Computed values

1. Na2ScSbSe4 [P2/m]: r2SCAN (remark: without LO-TO splitting) top optical phonon 253 cm⁻¹
2. ordered CdS0.8Te0.2 [R3m]: PBEsol (remark: without LO-TO splitting) top optical phonon 291 cm⁻¹
3. ordered GaTe0.25S0.75 [P3m1]: PBEsol+D3(BJ) (remark: without LO-TO splitting) top optical phonon 352 cm⁻¹
4. TiIrCoGe [I-4m2], uniaxially strained by +2% along [001]: PET-OMat-S (machine-learned potential) (remark: without LO-TO splitting) top optical phonon 279 cm⁻¹
5. Li2BeSnS4 [I-4], using the Li2BeSnSe4 cell parameters: PBEsol (remark: without LO-TO splitting) top optical phonon 441 cm⁻¹
6. PbSi3 [Fmm2]: r2SCAN (remark: without LO-TO splitting) top optical phonon 469 cm⁻¹
7. Ir2CuAl [Fm-3m]: HSE06 (remark: without LO-TO splitting) top optical phonon 324 cm⁻¹
8. ordered In1.5Ga0.5NAs [Cm]: GAM (remark: without LO-TO splitting) top optical phonon 466 cm⁻¹